First-principles data

r2SCAN gives Yb3AuO6 (P-1) a 2p-projected electron count per O site in the occupied bands of 4.9 and an occupied O 2p band center relative to the valence band maximum of -2.74 eV.
r2SCAN gives EuBiO5N (#8) a V/N of 14 A^3/atom.
r2SCAN gives SnCuY2 (#38) a mean atoms-in-molecules (AIM) charge on Y of 1.61 e, a mean atoms-in-molecules (AIM) charge on Cu of -1.45 e and a mean atoms-in-molecules (AIM) charge on Sn of -1.77 e.
r²SCAN+rVV10 shifted to the HSE06 gap predicts that C13H14N6O6 (#2) has a photon energy hν at the 1 per micron onset of direct absorption of 4.14 eV, a computed absorption onset energy minus bandgap of 0.02 eV, a photon energy hν at the 10 per micron onset of direct absorption of 4.57 eV, an α at 589 nm (direct transitions only) of 0.00 per μm and a η_max of an ideal 0.5 μm thick solar cell (direct transitions only) of 0.0 %.
r²SCAN shifted to the HSE06 gap predicts that LuPuO4 (P4/mmm) has a refractive index extrapolated to infinite wavelength of 2.55, an electronic contribution to the dielectric constant of 6.51, a refractive index at 589 nm of 3.17, a long-wavelength refractive-index anisotropy of 0.171, a birefringence at 589 nm of 0.592 and a photon energy hν at the 1 per micron onset of direct absorption of 1.81 eV.
r2SCAN gives AlRh2Y6 (#71) a total magnetic moment per atom of 0.0 μB per atom.
r2SCAN predicts that BiCu4Ba2Sb3 (#115) has an E_form of -0.5 eV per atom.
r2SCAN gives Ga2InCa6 (#71) an E_form of -0.4 eV per atom.
r²SCAN+U+rVV10 gives TiInCs2I6 (#12) a shortest Ti–I bond length of 2.82 Å, a shortest In–I bond length of 3.24 Å and a shortest Cs–I bond length of 3.91 Å.
r²SCAN+U predicts that CrSrNaF6 (#14) has an electric field gradient V_zz at Na of 1.41 ×10²¹ V/m², an asymmetry parameter of the electric field gradient at Na of 0.51, an unsigned quadrupole coupling constant (QCC) of Na of 3.54 MHz, a max. NQR freq. (Na) of 1.85 MHz, an electric field gradient V_zz at Sr of 5.03 ×10²¹ V/m² and an asymmetry parameter of the electric field gradient at Sr of 0.32.
r²SCAN+U shifted to the HSE06 gap gives CoBiCaO5 (#14) a 589 nm index of refraction with vibration direction approximately normal to (100) of 2.05, a RI at 589 nm (3° from the c axis) of 2.21 and a refractive index along the b axis at 589 nm of 2.32.
r2SCAN gives ZnIr2La4 (#8) a density of states at the Fermi level of 0.74 per eV per atom.
HSE06 predicts that FeRaN3 (#63) has a computed E_gap of 1.8 eV.
r²SCAN shifted to the HSE06 gap gives RuKRbO4 (#11) a computed absorption onset energy minus bandgap of 0.06 eV, a photon energy hν at the 10 per micron onset of direct absorption of 3.71 eV, an α at 589 nm (direct transitions only) of 0.00 per μm and a η_max of an ideal 0.5 μm thick solar cell (direct transitions only) of 4.9 %.
r2SCAN gives NbTa3Ca3N8 (#166) a CIELAB lightness L* of 58, a CIELAB a* of -8, a color parameter b* of -7 and a colour coordinate C* (CIELAB) of 11.
r²SCAN+rVV10 predicts that WI6 (P-31m) has a shortest W–I bond length of 2.69 Å.